Calculated properties

compound; space group; case; theory; result
HT-clinoenstatite MgSiO₃(110); -; -; the study of adsorption in HSE06 (starting from r2SCAN's structures); energy of adsorption of OH from the Heyd–Scuseria–Ernzerhof (HSE06) functional 1.84 eV
Lu₂V₂O₇(001); C2/m; slab: large; the study of adsorption in HSE06 (starting from r2SCAN's structures); energy of adsorption of OH from the Heyd–Scuseria–Ernzerhof (HSE06) functional -1.37 eV
KSbO3; R-3; (0001) surface; the study of adsorption in HSE06 (starting from r2SCAN's structures); energy of adsorption of OH from the Heyd–Scuseria–Ernzerhof (HSE06) functional 2.43 eV
La₂NiO₄(100); Cmce; -; the study of adsorption in HSE06 (starting from r2SCAN's structures); energy of adsorption of OH from the Heyd–Scuseria–Ernzerhof (HSE06) functional 0.23 eV
Pt3Se4; R-3m; (0001) surface; the study of adsorption in HSE06 (starting from r2SCAN+rVV10's structures); "energy of adsorption of OH from the Heyd–Scuseria–Ernzerhof (HSE06) functional 1.19 eV; E_ads(O) from HSE06 2.42 eV; atomic oxygen adsorption energy minus OH adsorption energy with the HSE06 hybrid functional 1.23 eV"
MgZrMo₃O₁₂(010); Pna2₁; -; the study of adsorption in HSE06 (starting from r2SCAN's structures); energy of adsorption of OH from the Heyd–Scuseria–Ernzerhof (HSE06) functional 1.35 eV
Zn3V2TeO10; P21/c; (010) surface; the study of adsorption in HSE06 (starting from r2SCAN's structures); energy of adsorption of OH from the Heyd–Scuseria–Ernzerhof (HSE06) functional 1.88 eV
inverse spinel NiFe₂O₄(110); Imma; -; the study of adsorption in HSE06 (starting from r2SCAN's structures); energy of adsorption of OH from the Heyd–Scuseria–Ernzerhof (HSE06) functional 0.03 eV
Ba₂Gd₂O₅(110); P4mm; -; the study of adsorption in HSE06 (starting from r2SCAN's structures); energy of adsorption of OH from the Heyd–Scuseria–Ernzerhof (HSE06) functional 0.15 eV
Y3GaO6; Cmc21; (010) surface; the study of adsorption in HSE06 (starting from r2SCAN's structures); energy of adsorption of OH from the Heyd–Scuseria–Ernzerhof (HSE06) functional 0.33 eV
ordered inverse spinel Zn₂SnO₄(001); P4₁22; slab: large; the study of adsorption in HSE06 (starting from r2SCAN's structures); energy of adsorption of OH from the Heyd–Scuseria–Ernzerhof (HSE06) functional 1.74 eV
perovskite LaLuO₃(100); -; -; the study of adsorption in HSE06 (starting from r2SCAN's structures); energy of adsorption of OH from the Heyd–Scuseria–Ernzerhof (HSE06) functional 0.93 eV
SrTeO₄(010); Pbcn; slab: large; the study of adsorption in HSE06 (starting from r2SCAN's structures); energy of adsorption of OH from the Heyd–Scuseria–Ernzerhof (HSE06) functional 2.16 eV
trirutile-type Al₂TeO₆(101); -; -; the study of adsorption in HSE06 (starting from r2SCAN's structures); energy of adsorption of OH from the Heyd–Scuseria–Ernzerhof (HSE06) functional 1.94 eV
Ti₃Ni₅(110); P4/mmm; -; the study of adsorption in HSE06 (starting from r2SCAN's structures); "energy of adsorption of OH from the Heyd–Scuseria–Ernzerhof (HSE06) functional -1.98 eV; E_ads(Cl) from HSE06 -2.33 eV; atomic chlorine adsorption energy minus OH adsorption energy with the HSE06 hybrid functional -0.35 eV"
Y₂Ni₂Bi(010); Cmmm; -; the study of adsorption in HSE06 (starting from r2SCAN's structures); "energy of adsorption of OH from the Heyd–Scuseria–Ernzerhof (HSE06) functional -1.37 eV; E_ads(Cl) from HSE06 -1.79 eV; atomic chlorine adsorption energy minus OH adsorption energy with the HSE06 hybrid functional -0.419 eV"